DFT results

formula & symmetry & system & theory & remark & result \\
\hline
Ca and Ti co-doped wurtzite AlN (8.33% and 8.33% of cation sites, respectively) & - & (0001) film at -3% biaxial strain, one quasi-random Al40Ca4Ti4N48 cell, single domain & r2SCAN+rVV10 & - & clamped-ion term e33^(0) -0.65 C/m2; e33 (internal-strain contribution) 1.69 C/m2; elastic stiffness coefficient C33, clamped-ion contribution 475 GPa \\
(101)-oriented SiO₂ in the alpha-cristobalite phase with 4.9 surface Cl atoms per nm² & - & etch step (*O)3SiCl + HF(g) + NH3(g) → (*O)3SiF + HCl(g) + NH3(g) (HF replacing Cl, with NH3 as the proton's relay), 1.63 nm² cell & transition-state theory on r2SCAN+rVV10 & this method missed its lab check on barriers; the products lie above the transition state & log10 of the rate constant in s⁻¹ for reaction from the adsorbed state at 25 °C 5.4; log10 of the rate constant in s⁻¹ for reaction from the adsorbed state at 250 °C 7.6; log10 of the rate constant in s⁻¹ for reaction from the adsorbed state at 600 °C 8.8 \\
H-covered Si₀.₇₅Ge₀.₂₅(001)-2×1, coherently strained to Si (−1.0% in-plane strain) & - & reaction H* + H* → H2(g) (recombinative desorption) at neighbouring atoms of two dimers in one row (Ge-H and Ge-H), 2.36 nm² cell & transition-state theory on r2SCAN+rVV10 & this method missed its lab check on barriers; one random arrangement of the alloy & log10[k(400 °C)/s⁻¹] 1.9; log10[k(600 °C)/s⁻¹] 4.8; log10[k(800 °C)/s⁻¹] 6.7; log10[k(1000 °C)/s⁻¹] 7.9 \\
bare monoclinic ZrO2(-111) & - & F atom (bonded to C; one of 5 alike) of intact adsorbed hexafluoroacetylacetone (enol), coverage 0.75 per nm² & PBEsol ΔSCF on r2SCAN+rVV10 geometries & not checked against measurements; at best metastable, as a reacted form is lower & F 1s BE shift (ref. C-bonded F in Hhfac gas, 1.34 Å from its non-H neighbor) -1.42 eV \\
F-43m SiGe host with phosphorus incorporated at 0.926% of the silicon lattice positions (2.2×10²⁰ cm⁻³) & - & ordered alloy, periodic array of neutral dopants, at the undoped r2SCAN lattice, no spin-orbit coupling & LAK on r2SCAN geometries & the same calculation in HSE06 missed its lab check & m*e,opt of the undoped host in the RBA at matched carrier density 0.319 m_e; rigid-band unscreened plasma energy of the pristine host at equal electron density 0.968 eV \\
clean germanium (001) surface with a 2×1 reconstruction & - & reaction SiH4(g) → SiH3* + H* (dissociative adsorption; SiH3 goes to the Ge atom and H to the Ga atom) at the two atoms of one dimer (bare Ge and bare Ga), 2.56 nm² cell & RPBE//r2SCAN+rVV10 & r2SCAN+rVV10 missed its lab check on barriers & energy barrier measured from the adsorbed state 0.77 eV; saddle-point energy relative to the separated reactants 0.89 eV; energy barrier of the reverse step 1.25 eV; effective energy barrier (largest climb from any state to any later state on the path) 0.89 eV \\
Ru deposition on an Ru(0001) substrate by thermal ALD with sequential exposures to Ru(MeNC(Me)NMe)2(CO)₂ and H₂ & - & doses: 10 Pa for 2 s then 100 Pa for 10 s, with 5 s purges, Me-amd: N,N'-dimethylacetamidinate & a mean-field microkinetic model on optB88-vdW//rev-vdW-DF2 (worse than guessing on published processes) & this model missed its lab check; the model has no sink for the precursor's carbon, so any that stays limits growth; self-limited growth, with solid C favoured & net Ru gain per ALD cycle at a substrate temperature of 200 °C 0.48 atoms/nm²; net Ru gain per ALD cycle at a substrate temperature of 300 °C 1.6 atoms/nm²; net Ru gain per ALD cycle at a substrate temperature of 400 °C 2.1 atoms/nm² \\
ZrSn₂ & Fddd & r2SCAN structure, axes a < b < c & hybrid DFT (HSE06) & - & specific Sharvin conductance, (001) plane 0.370 ×10¹⁵ S/m²; specific Sharvin conductance, (100) plane 0.447 ×10¹⁵ S/m²; specific Sharvin conductance, (010) plane 0.388 ×10¹⁵ S/m²; specific Sharvin conductance, (110) plane 0.430 ×10¹⁵ S/m²; specific Sharvin conductance, (101) plane 0.423 ×10¹⁵ S/m²; specific Sharvin conductance, (011) plane 0.411 ×10¹⁵ S/m² \\
NbAs & I41md & free-standing 1.77 nm thick (001) film, 12 atomic layers, unlike faces with the top one Nb-terminated, 300 K, current along the more conductive in-plane <100> axis & RPBE on rescaled r2SCAN geometries & not checked against measurements & ballistic conductance per unit width for a Fermi level shift of -0.2 eV 8.57 G₀/nm; ballistic conductance per unit width for a Fermi level shift of -0.1 eV 7.04 G₀/nm; ballistic conductance per unit width for a Fermi level shift of +0.1 eV 5.46 G₀/nm; ballistic conductance per unit width for a Fermi level shift of +0.2 eV 4.67 G₀/nm \\
*CHCHC → *CCHC + *H on Al₃Ti(110) (Al-terminated) & - & - & rev-vdW-DF2 & not checked against measurements & reaction energy E_rxn, non-interacting separate adsorbates 0.21 eV \\
In-Zn-O in the amorphous phase (In:Zn at. ratio 1:3) & - & O atom (neighbours Zn at 1.96 Å (which has 4 O), Zn at 2.01 Å (4 O), Zn at 2.04 Å (4 O), In at 2.27 Å (5 O); 2.68 Å from the defect) at interstitial H (charge 0; as H on metal; nearest metals Zn at 1.7 Å, Zn at 2.1 Å, Zn at 2.8 Å, Zn at 3.0 Å and Zn at 3.1 Å) & LAK on r2SCAN geometries & a learned potential made the glass; the structure isn't a minimum in HSE06; this form is never the stable one in HSE06 & ¹⁷O Fermi contact term -30.2 MHz; ¹⁷O hyperfine principal value (smallest in magnitude) -17.5 MHz; intermediate-magnitude principal component of the oxygen-17 hyperfine interaction -17.8 MHz; ¹⁷O hyperfine tensor eigenvalue of greatest magnitude -55.3 MHz \\
gas-phase reaction W(NEt2)6 → W(NHEt)(NEt2)5 + C2H4 & - & - & ωB97M-V//PBE0-D3(BJ) & not checked against measurements & enthalpy of activation at 298 K (one step) 272.2 kJ/mol; ΔG^‡ for one step at 298 K, 1 bar 274 kJ/mol; ΔG^‡ for one step at 500 K, 1 bar 272 kJ/mol; ΔG^‡ for one step at 700 K, 1 bar 270 kJ/mol \\
gaseous RuCl2(OH)⁺ & - & cation of: dichloro(hydroxo)ruthenium & ωB97M-V//ωB97X-D3(BJ) & - & ground state multiplicity M 3 \\
the reaction CCHCHCHCHC* → CHCHCHC* + CHC* on Mo(110) & - & - & RPBE//rev-vdW-DF2 & not checked against measurements & reaction energy E_rxn, non-interacting separate adsorbates -0.90 eV \\
gaseous triisopropylaluminium (Al(iPr)3) & - & C atom (bonded to H, 2 C and Al; one of 3 alike), isolated molecule & PBEsol ΔSCF on r2SCAN+rVV10 geometries & its lab check passed, but lacked some of these elements & C 1s core-electron binding energy (CEBE) relative to vacuum after calibration to a single measured line 289.46 eV; ΔEB(C 1s) relative to C bound to 4 H in CH₄(g) -1.38 eV \\
wurtzite CoO(0001) with 5.7 bridging OH per nm² (a model of cobalt's native oxide), carrying the product of MoCl5 → MoCl4* + Cl* & - & reaction MoCl4* + H2 → MoHCl3* + HCl, 1.40 nm² cell & r2SCAN+rVV10 & not checked against measurements; a lower path may exist; a spin crossing wasn't calculated; the precursor's own reaction is doubtful & reaction barrier from the adsorbed state 1.08 eV; ETS − E(separated reactants) 0.92 eV \\
a-HfO₂ slab with 6.7 surface OH per nm² & - & reaction PhSH → SPh* + H* (by S-H scission; PhSH = benzenethiol), 1.19 nm² cell & r2SCAN+rVV10 & not checked against measurements; one patch of a glass that a learned potential made & energy change of reaction from isolated reactants to adsorbed products -1.02 eV \\
gas-phase dissociative electron attachment e⁻ + BMe2I → BMe2 + I⁻ & - & - & r2SCAN-D4//ωB97X-D3(BJ) & not checked against measurements & minimum energy thermochemically required for the reaction at 0 K 0.58 eV \\
HCHO adsorbed on the bare (110) facet of W & - & coverage 0.88 per nm², intact & rev-vdW-DF2 & - & shortest O_ads–W_surf bond distance 2.08 Å \\
the gas-phase dissociation WF5(OH) → WF4(OH) + F & - & - & ωB97M-V//ωB97X-D3(BJ) & not checked against measurements & bond dissociation energy at 0 K 4.68 eV \\
a-HfO₂/a-SiO₂ between TiN(001) electrodes with 1.7 extra O atoms per nm² & - & O atom (bonded to 3 Hf at 2.11 to 2.13 Å; 2.7 Å from the defect's centre; 4.3 Å into the amorphous HfO2 from the electrode's outer plane) at H on O's site (2.1 Å into the amorphous HfO2 from the electrode's outer plane) in a stack & r2SCAN ΔSCF & atoms' shifts narrowly missed their lab check; one small model of the interface; the oxide's binding energies are probably too high & binding energy of the oxygen 1s core level from the Fermi energy, calibrated using one experimental line 531.55 eV \\
amorphous mixed oxide of indium, gallium and zinc in the atomic proportions 3:1:2 & - & Zn atom (bonded to 4 O at 1.89 to 2.08 Å), defect-free, quenched sample 2 & LAK on r2SCAN geometries & such values missed their lab check; a learned potential made the glass & nuclear quadrupole coupling constant C_Q of ⁶⁷Zn -23.6 MHz \\
α-Al2O3 & R-3c & Ge on Al's site next to interstitial H, charge -1, spin 1/2, about C3 symmetry, nucleus: O with 3 Al at 1.83 to 1.91 Å and 1 Ge at 1.95 Å, 1.95 Å from the atom with the most spin, mean of 3 alike & hybrid DFT (HSE06) & - & smallest-magnitude principal value of the ¹⁷O hyperfine tensor -45.0 MHz; ¹⁷O HFC principal value Aii (second largest in magnitude) -45.3 MHz; ¹⁷O A-tensor eigenvalue of largest magnitude -79.3 MHz; core correction A1c to the ¹⁷O Fermi-contact hyperfine coupling 8.28 MHz \\
GaN & - & fluorine replacing nitrogen neighboring a gallium-site vacancy, charge +2, spin 3/2, about Cs symmetry, nucleus: Ga with 4 N at 1.93 to 1.94 Å, 1.93 Å from the atom with the most spin, mean of 2 alike, the higher in isotropic coupling's size of 2 such & r2SCAN on HSE06 geometries & a state with opposed spins is lower; the ground state is unsure; the isotropic part lacks core polarization; in a test radical the isotropic part was over 25% off the all-electron value & isotropic hyperfine parameter a(⁶⁹Ga) -38.1 MHz; b(⁶⁹Ga) (axial hf term, A∥ = a + 2b) -0.38 MHz \\
Al(Me-amd) adsorbed on Al-terminated RuAl(100) & - & Me-amd: N,N'-dimethylacetamidinate & rev-vdW-DF2 & - & q_ads (Bader) -1.76 e; adsorbate-induced work function change, one adsorbate per 1.07 nm² -0.02 eV; highest adsorbate normal-mode frequency (harmonic approximation) 2990 cm-1 \\
surface reaction MoH(ads) → Mo(ads) + H(ads) on Si-terminated Mo₃Si(110) & - & - & RPBE//rev-vdW-DF2 & this method puts whole depositions too far uphill & reaction energy E_rxn, non-interacting separate adsorbates 0.35 eV \\
H2O adsorbed on Rh(111) precovered with 11.9 O per nm² & - & 1.01 nm² cell & rev-vdW-DF2 & - & smallest bond length between O of the adsorbate and Rh of the surface 2.23 Å; internal O-H bond length of the adsorbate 0.98 Å \\
fluorine substituting for oxygen in amorphous indium gallium zinc oxide (In:Ga:Zn = 1:3:2) & - & at an O site originally bonded to Ga at 1.89 Å, Zn at 1.99 Å, Zn at 1.99 Å, Zn at 2.00 Å & HISS & a learned potential made the glass; not checked against measurements; one site in one model & O vacancy filling energy relative to ½F₂ (q = 0 empty, q = +1 filled, EF at the CBM, negative if exothermic) -4.39 eV; O vacancy filling energy relative to ½F₂ (q = +2 empty, q = +1 filled, EF at the CBM, negative if exothermic) -4.84 eV \\
Si & - & gold substitutional neighboring an antimony substitutional, net spin 1 μB at charge +1 and 2 μB at charge 0 & DD-r2SCAN & the spin is unsure & E(0/1+) - E_VBM 0.26 eV; donor ionization energy (0/1+) 0.88 eV \\
polar orthorhombic Pca21 phase of ZrO₂ in which lanthanum replaces 6.25% of the cations, filling consecutive cation planes normal to c one at a time, and 1.56% of the oxygen atoms are removed for charge balance & - & stress-free, Zr30La2O63 cell & hybrid DFT (HSE06) & not checked against measurements & cell parameter a 5.283 Å; b-axis lattice parameter 5.101 Å; unit-cell parameter c 5.126 Å \\
gaseous LaCp2Cl & - & - & PBE0-D3(BJ) & - & shortest La–C bond distance between the central atom and a ligand 2.784 Å; longest La–C distance from central atom to ligand 2.796 Å; La-Cl bond distance, center to ligand 2.638 Å; IAO partial charge of the central La atom 1.17 e; Bader charge of the central La atom 1.95 e \\
reaction CpH* → (Cp)* + H* on Si-terminated MnP-type RhSi(011) (axes b < a < c) & - & - & rev-vdW-DF2 & this method missed its lab check & activation barrier relative to the adsorbed reactant 1.07 eV; transition-state energy relative to the gas-phase reactant -0.70 eV \\